DFT results

1. bare W(110) versus amorphous SiO2 with 4.1 OH per nm², initial uptake of HfCl4 after the inhibitor C6H6 (100 Pa; a full layer wherever it stays), precursor at 10 Pa: transition-state theory on r2SCAN+rVV10 (no better than guessing on published processes) (remark: this method missed its lab check on sticking probabilities; first steps on ideal surfaces, not a film's selectivity; one patch of a glass that a learned potential made; the limits are for a further step that takes 1 s or no time; the slab has a lower form; this approach missed its lab check on selectivity; uptake on W(110) is rough) lower limit of log_10[R_uptake(W(110))/R_uptake(SiO2)] at 150 °C -12.2, lower limit of log_10[R_uptake(W(110))/R_uptake(SiO2)] at 250 °C -13.3, lower limit of log_10[R_uptake(W(110))/R_uptake(SiO2)] at 350 °C -14.0, maximum log10 ratio of uptake rates, W(110) over SiO2, at 150 °C (upper bound) -0.3, maximum log10 ratio of uptake rates, W(110) over SiO2, at 250 °C (upper bound) -0.9, maximum log10 ratio of uptake rates, W(110) over SiO2, at 350 °C (upper bound) -1.5